DFT results

Compound  Space group  Case  Theory  Remark  Effective mass of electrons [m₀]  experimental value
CI₃F  Pnma, no. 62  under 1.5 GPa pressure  rVV10  doubtful  1.36  -
C18H10Cl2O2S2  P-1  at 1 GPa  rVV10  doubtful  4.70  -
Ga₂AlAsSe₃  Cm, no. 8  -  r²SCAN  -  0.13  -
Ga2Al2B3P7  R3m  -  PBEsol  -  0.43  -
C₄H₆O₂Te₂  P1̄, no. 2  -  PBEsol  doubtful  2.27  -
CsTaN₂O₈  C2/m, no. 12  -  PBEsol  doubtful  1.09  -
K4Pt2Te3Se  Cm  -0.8% biaxial strain in the (100) plane  AM05  doubtful  0.40  -
ZnTlN₃O₆  R3, no. 146  -  mTASK  doubtful  4.67  -
LiH₃O₂  C2/m, no. 12  (001)-plane biaxial strain: +1.5%  rev-vdW-DF2  -  0.56  -
C₆H₂Br₂N₂O  P2₁2₁2₁, no. 19  -  r2SCAN+D3(BJ)  -  4.10  -
ordered YAgSe₀.₇₅S₀.₂₅Te  Pm, no. 6  +5.4% [001]/[010] shear strain  HSE06  doubtful  0.55  -
YCuSTe  R3̄m, no. 166  -  PBEsol  doubtful  0.52  -
ordered Mg₀.₈Hg₀.₂S  R3̄m, no. 166  -  vdW-DF  -  0.38  -
TiSi3C4  Amm2  -  revTPSS  doubtful  0.44  -
FeTeMoO6  P21212  -  r2SCAN+rVV10  not the ground state; doubtful  1.65  -
Cu₆SnMoS₈  F4̄3m, no. 216  -  r²SCAN  -  0.22  -
8H-silicon carbide  -  -2.4% (112̄0) biaxial strain, out-of-plane dimension fixed  PBEsol  -  0.37  unstrained SiC (α, wurtzite, P63mc): electron mass 0.6 m_e
tetragonal bismuth oxybromide  P4/nmm, no. 129  -  TASK  -  0.38  -
platinum tetrafluoride (PtF₄)  I4₁md, no. 109  ε = +1.5% along [110], all other strain components zero  r²SCAN  doubtful: the cell may not be fully relaxed  4.70  -
CF4  Fdd2  -  rev-vdW-DF2  -  0.68  -
Pb₄SnSTe₄  I4/mmm, no. 139  -  rSCAN  -  0.26  -
CH4N2Se  Pmc21  -  HISS  -  1.60  -
FeBiTe  P2₁/c, no. 14  at the lattice parameters of FeSbTe  WC  doubtful: the gap is so narrow that the bands may be inverted  0.81  -
C₂₆H₁₆O₂  P2₁/c, no. 14  -  rVV10  doubtful: the cell isn't fully relaxed  1.31  -
CFN  Imm2, no. 44  -  rVV10  -  0.78  -
delafossite CuGaO2  R-3m  +0.75% uniaxial strain along [11-20]  r²SCAN  -  0.48  -
BaSe  P63/mmc  -  mTASK  -  0.60  -
MgCd₂Cl₆  C2/m, no. 12  -  r²SCAN  -  0.43  -
CuBiTe₃  Cmc2₁, no. 36  -  r²SCAN  -  0.32  -
palmierite-type strontium orthovanadate  -  +0.75% uniaxial deformation along [11̄00]  PBEsol  doubtful  1.99  -
WMo2Se4Te2  P3m1  +2.4% uniaxial strain along [11-20]  SOGGA  -  0.64  -
C₄H₄N₈O₂  P2₁/c, no. 14  +2.4% uniaxial deformation along [001]  r2SCAN+D3(BJ)  -  5.95  -